First-principles data

We ran transition-state theory on RPBE with r2SCAN+rVV10's prefactor on a single aluminum adatom at a close-packed step of Ag(100) (remark: the same calculation in r2SCAN+rVV10 missed its lab check on barriers) and found that its single-path rate of terrace migration by hopping at 25 °C is 2000 s⁻¹, its single-path rate of terrace migration by hopping at 100 °C is 160000 s⁻¹, its single-path rate of terrace migration by hopping at 250 °C is 2.5e+07 s⁻¹ and its single-path rate of terrace migration by hopping at 400 °C is 4e+08 s⁻¹.